First-principles data

A neutral Ga vacancy (site 5 of 8) in Ga8Te2Se3S3 (space group P1) (32-atom cell) was studied in r2SCAN+D3(BJ), where its mean outward shift of the defect site's first shell of neighbours equals -0.237 Å and its largest shift of a host atom equals 1.200 Å.
Pb_In (12-fold site) in Rh5In6 (space group Immm) (8.33% Pb substitution) was studied in DFT-r2SCAN, where its lattice constant a equals 4.550 Å, its lattice constant b equals 6.285 Å, its lattice constant c equals 13.68 Å, its mean distance from the doped site to its 12 nearest neighbours equals 3.003 Å and its change in volume per atom equals 0.935 %.
the ordered ZnSe0.4Te0.6 (100) surface (space group Imm2) (d_slab = 6.3 Å) was studied in DFT (LDA), where its ionization energy equals 5.58 eV.
Within HSE12s, Pd6CuAl2 (space group Fmmm) is found to have a density of states within about 0.2 eV of the Fermi level of 0.241 states/eV per atom.
HfAuN (space group Pmmn) was studied in PET-OMat-S (machine-learned potential) (remark: doubtful; without LO-TO splitting), where its highest zone-center phonon frequency equals 649 cm-1.
Within DFT-PBEsol, the (10-10) surface of Sr2MgNiIn6 (space group P-3m1) (12.0 Å film) is found to have a calculated band gap of 0.00 eV.
Within DFT (LDA), CdNb2O6 (space group C2/m) (remark: doubtful: it includes the strain energy of another functional's geometry) is found to have a formation energy of -2.69 eV/atom.
Within DFT-PBEsol, the (11-20) surface of SrMgCu2Zn2 (space group P-3m1) (8.6 Å film) is found to have a surface energy of 1.03 J/m2.
the Li2ZnSi (0001) surface (space group P63/mmc) (d_slab = 12.2 Å) was studied in rVV10, where its work function equals 2.47 eV.
Within r2SCAN+D3(BJ), ordered Hf0.8Zr0.2S1.8Te0.2 (space group P3m1) is found to have a lattice constant a of 3.666 Å and a lattice constant c of 29.89 Å.
A neutral As vacancy (site 3 of 3) in Al7P2As3Sb2 (space group R3m) (56-atom cell) was studied in DFT-PBEsol (remark: doubtful), where its net spin moment of the cell equals 0.333 μB and its largest spin moment on one atom equals 0.029 μB.
The (001) surface of BaSiSe3 (space group C2/m) (10.7 Å film) was studied in DFT-PBEsol, where its calculated smallest direct gap equals 2.280 eV.